Calculated properties

| Crystal | Case | Theory | Remark | Result |
|---|---|---|---|---|
| MgCp2 adsorbed on fluorinated monoclinic ZrO2(-111), with 18.0 F per nm² | adsorbed without dissociation, 0.75/nm² | HSE06-D3//r²SCAN+rVV10 | not checked against measurements; partly dissociated, with a bond stretched by over 18%; the surface is metastable, as it has a lower form; a bond of the surface opens | energy of adsorption, negative when adsorption is favorable -1.20 eV |
| Ni(PF3)4 adsorbed on Ni/Si-terminated NiSi(111) precovered with 2.6 Si per nm² | 1.54 nm² cell | r²SCAN+rVV10//rev-vdW-DF2 | the same calculation in rev-vdW-DF2 missed its lab check on clean surfaces | E_ad (negative = bound) -0.63 eV; shift in adsorption energy vs. the clean surface (positive if weaker) 0.00 eV |
| Al(EtCp)(CH3)2 adsorbed on Al/Ni-terminated NiAl(110) | - | optB88-vdW//rev-vdW-DF2 | the same calculation in rev-vdW-DF2 missed its lab check | E_ad (negative = bound) -1.11 eV; formation energy w.r.t. Al(s) + CH4(g) + H2(g) 6.89 eV |
| SiO adsorbed on Rh(111) | - | rev-vdW-DF2 | this method missed its lab check | E_ad (negative = bound) -2.89 eV; E_form (ref. H2O(g), SiH4(g), H2(g)) -1.59 eV |
| SiH2(NEt2)2 adsorbed on dried amorphous SiO2, with strained, exposed Si and 1.4 free OH per nm² | adsorbed without dissociation, 0.69/nm² | r²SCAN+rVV10 | this method missed its lab check; one small patch, and a learned potential made the glass; the surface is metastable, as it has a lower form; at best metastable, as a reacted form is lower in r2SCAN+rVV10 | energy of adsorption, negative when adsorption is favorable -1.81 eV |
| SF4/hydroxylated anatase TiO2(001), terminal OH density 4.7 nm⁻² | adsorbed without dissociation, 0.78/nm² | RPBE-D3//r²SCAN+rVV10 | not checked against measurements; the real surface's reconstruction is left out; at best metastable, as a reacted form is lower in r2SCAN+rVV10 | energy of adsorption, negative when adsorption is favorable -0.45 eV |
| EtOH adsorbed on Mo(110), with half a layer of O in threefold hollows (2×1) | adsorbed without dissociation, 0.89/nm² | vdW-DF2 | not checked against measurements | energy of adsorption, negative when adsorption is favorable -0.77 eV |
| BuSH adsorbed on bare α-MoO3(010) | coverage 0.77 per nm², intact | RPBE-D3//r²SCAN+rVV10 | not checked against measurements; the gap nearly closes, so it's sensitive to the cell and method | energy of adsorption, negative when adsorption is favorable -0.42 eV |
| H2O adsorbed on fluorinated bixbyite Y2O3(111), with 9.3 F per nm² | coverage 0.52 per nm², intact | r²SCAN+rVV10 | not checked against measurements; one of several forms of this termination | energy of adsorption, negative when adsorption is favorable -0.88 eV |
| NH adsorbed on Ru(0001), with a full layer of H in fcc hollows | coverage 0.99 per nm², intact | rev-vdW-DF2 | not checked against measurements; at best metastable, as a reacted form is lower in r2SCAN+rVV10; a bond of the surface opens | energy of adsorption, negative when adsorption is favorable -4.07 eV |
| AlMe2(OiPr) adsorbed on Si(100)-(2×1), with one Cl on each dimer atom | adsorbed without dissociation, 0.85/nm² | RPBE-D3//r²SCAN+rVV10 | not checked against measurements; counts from the monomer, though the vapour can be largely dimers; at best metastable, as a reacted form is lower in r2SCAN+rVV10 | energy of adsorption, negative when adsorption is favorable -0.41 eV |
| SiH2Cl2 on SiCl-covered, Si-terminated CoSi2(111) (SiCl coverage 5.4 nm⁻²) | 1.12 nm² surface supercell | RPBE//rev-vdW-DF2 | the same calculation in rev-vdW-DF2 missed its lab check on clean surfaces | E_ad (negative = bound) 0.32 eV; shift in adsorption energy vs. the clean surface (positive if weaker) 0.14 eV |
| PH3 on clean Si0.5Ge0.5(100)-p(2×2) with buckled dimers | adsorbed without dissociation, 0.82/nm² | r²SCAN+rVV10 | this method missed its lab check; one random arrangement of the alloy | energy of adsorption, negative when adsorption is favorable -1.27 eV |
| SiF2* on the Ni-terminated δ-Ni2Si(100) surface (axes b < a < c) | - | r²SCAN+rVV10//rev-vdW-DF2 | the same calculation in rev-vdW-DF2 missed its lab check | E_ad (negative = bound) -2.73 eV; E_form (ref. HF(g), SiH4(g), H2(g)) -3.59 eV |
| adsorbed ScI3 on Sc–Si-terminated ScSi(010) (lattice constants ordered c < a < b) | - | RPBE//rev-vdW-DF2 | the same calculation in rev-vdW-DF2 missed its lab check | E_ad (negative = bound) -2.90 eV; formation energy w.r.t. Sc(s) + HI(g) + H2(g) -7.02 eV |
| CH3NC(CH3)NCH2 adsorbed on Ru/Si-terminated CsCl-type RuSi(110) | - | optB88-vdW//rev-vdW-DF2 | the same calculation in rev-vdW-DF2 missed its lab check | E_ad (negative = bound) -2.45 eV; E_form (ref. CH4(g), NH3(g), H2(g)) 3.58 eV |
| Al(CH3)3 adsorbed on Al-terminated θ-CuAl2(001) precovered with 6.8 CH3 per nm² | 1.46 nm² cell | RPBE//rev-vdW-DF2 | the same calculation in rev-vdW-DF2 missed its lab check on clean surfaces; the surface itself rearranges | E_ad (negative = bound) 0.22 eV |
| AlMe3 adsorbed on bare NiO(100) | coverage 0.73 per nm², intact | RPBE-D3//r²SCAN+rVV10 | not checked against measurements; no Hubbard U; counts from the monomer, though the vapour can be largely dimers | energy of adsorption, negative when adsorption is favorable -2.02 eV |
| H2S-adsorbed fluorinated α-Al2O3(0001) slab with 5.1 terminal and 5.1 bridging F per nm² | adsorbed without dissociation, 0.73/nm² | ωB97M-V//r²SCAN+rVV10 | not checked against measurements | energy of adsorption, negative when adsorption is favorable -0.64 eV |
| HCHO on Al/Sc-terminated Al3Sc(111) | - | optB88-vdW//rev-vdW-DF2 | the same calculation in rev-vdW-DF2 missed its lab check | E_ad (negative = bound) -2.25 eV; E_form (ref. CH4(g), H2O(g), H2(g)) 0.02 eV |
| ZnF2* on W(110) | - | optB88-vdW//rev-vdW-DF2 | the same calculation in rev-vdW-DF2 missed its lab check; an adsorbate has partly split; some starts fell apart, so it may be short-lived | E_ad (negative = bound) -2.75 eV; formation energy w.r.t. Zn(s) + HF(g) + H2(g) -2.45 eV |
| HCl adsorption on SH- and H-covered Ge(100)-2×1, one SH and one H per dimer, all SH on the same side of the row | adsorbed without dissociation, 0.78/nm² | RPBE-D3//r²SCAN+rVV10 | not checked against measurements | energy of adsorption, negative when adsorption is favorable -0.32 eV |
| CF4 adsorbate on the clean (0001) surface of cobalt | adsorbed without dissociation, 1.19/nm² | rev-vdW-DF2 | the same calculation in r2SCAN+rVV10 missed its lab check | energy of adsorption, negative when adsorption is favorable -0.14 eV |
| Cl adsorbed on the clean m-HfO2(-111) surface | areal density of adsorbates: 0.76 nm⁻² | rev-vdW-DF2//r²SCAN+rVV10 | not checked against measurements | energy of adsorption, negative when adsorption is favorable -1.50 eV; adsorption energy per half Cl2 molecule consumed, free Cl2 as reference -0.08 eV |